DFT results

## P2S7Zr (Fddd)
r2SCAN+rVV10 results
electron mass parallel to the c-axis: 1.4 m_e
effective mass of electrons along the crystallographic a axis: 4.8 m_e
b-axis electron effective mass: 5.2 m_e

## AgCoF6Ir (P-31c)
r2SCAN+U results
in-plane (ab) electron effective mass: 0.56 m_e
electron mass parallel to the c-axis: 0.57 m_e

## C4F12N2O8S4Zn (P21/c)
r2SCAN+rVV10 results
b-axis electron effective mass: 6.0 m_e
me* (5° from a*): 22 m_e
effective mass mn* for electrons 5° away from the c axis: 37 m_e

## K3USn2Se6 (C2/m)
r2SCAN+rVV10 results
b-axis electron effective mass: 5.5 m_e
effective mass of electrons along the crystallographic a axis: 8.2 m_e

## Cl3GaNa (P21/c)
r2SCAN+rVV10 results
effective mass of electrons along the crystallographic a axis: 1.9 m_e
b-axis electron effective mass: 2.6 m_e
effective mass of electrons along the ab-plane normal: 15 m_e

## orthorhombic GaLiSe2
r2SCAN results
electron mass parallel to the c-axis: 0.27 m_e
b-axis electron effective mass: 0.32 m_e
effective mass of electrons along the crystallographic a axis: 0.38 m_e

## BaO14P4Rh2 (P-1)
r2SCAN results
electron effective mass at 6° from the b axis: 1.1 m_e
electron effective mass along a direction 6° from the reciprocal axis c*: 7.7 m_e
me* (13° from a*): 46 m_e

## Li7AuN2 (Cmmm)
r2SCAN results
electron mass parallel to the c-axis: 0.054 m_e
b-axis electron effective mass: 0.35 m_e
effective mass of electrons along the crystallographic a axis: 3.4 m_e

## AlCs3O7Ti2 (C2/c)
r2SCAN results
electron effective mass me* at 13° to [101]: 12 m_e
electron effective mass me* at 3° to [10−1]: 30 m_e

## H7Rb3W (Fmm2)
r2SCAN results
effective mass of electrons along the crystallographic a axis: 1.5 m_e
b-axis electron effective mass: 1.5 m_e
electron mass parallel to the c-axis: 6.8 m_e

## AgCl4Cs2Rb (Cmcm)
r2SCAN+rVV10 results
effective mass of electrons along the crystallographic a axis: 0.41 m_e
electron mass parallel to the c-axis: 0.66 m_e
b-axis electron effective mass: 0.68 m_e

## Ca2(BO3)(OH)·H2O (P1)
r2SCAN results
electron effective mass me* at 9° to [10−1]: 0.47 m_e
electron effective mass me* at 7° to [111]: 0.57 m_e
electron effective mass me* at 26° to [1−10]: 0.62 m_e

## Bi2TeSe2 (R3m)
r2SCAN+rVV10 results
in-plane (ab) electron effective mass: 0.15 m_e
electron mass parallel to the c-axis: 0.45 m_e

## F8KLi2Pb (P-1)
r2SCAN results
electron effective mass me* at 18° to [1−10]: 3.5 m_e
electron effective mass me* at 18° to [110]: 13 m_e

## Ca2H2(CN2) (P-3m1)
r2SCAN results
in-plane (ab) electron effective mass: 1.1 m_e
electron mass parallel to the c-axis: 0.92 m_e

## InNaS4Si (Cmcm)
r2SCAN results
electron mass parallel to the c-axis: 0.17 m_e
b-axis electron effective mass: 0.69 m_e
effective mass of electrons along the crystallographic a axis: 0.79 m_e